When Er2Hg3Ga in P3m1 is calculated with DFT (r2SCAN), the bulk modulus is 80 GPa.